Computed values

When CaCuSiO4·H2O (P21/c) is measured, the density is 3.359 g/cm³ (stringhamite, calculated from unit cell, X-ray). With r2SCAN meta-GGA, we obtain for CaCuSiO4·H2O (space group P21/c) an E above hull of 3 meV atom⁻¹, an E$_{coh}$ per atom of 5.06 eV atom⁻¹ and a density ρ of 3.38 g/cm3.
With r2SCAN meta-GGA, we obtain for Ti$_{4}$Co (space group I4/m) a second-order elastic constant C$_{16}$ of 22.6 GPa.